DFT results

compound & method & log10 of the telegraph noise in µV \\
\hline
HfO2 (2 nm)/SiO2 (1.6 nm) stack with isolated Sn impurities in the top HfO2 layer and a dipole shift of +0.3 V & HSE06 trap levels in a Markov noise model with charge-sheet steps & 1.90 \\